L21 Ni₂VAl
functional: r2SCAN
remark: not checked against measurements; the lattice has imaginary phonons at 295 K in one or more functionals
share of the projected density of states at the Fermi level (Al p orbitals): 7 %
share of the projected density of states at the Fermi level (V s orbitals): 1 %
share of the projected density of states at the Fermi level (V d orbitals): 47 %
share of the projected density of states at the Fermi level (Ni s orbitals): 2 %
share of the projected density of states at the Fermi level (Ni p orbitals): 1 %
share of the projected density of states at the Fermi level (Ni d orbitals): 42 %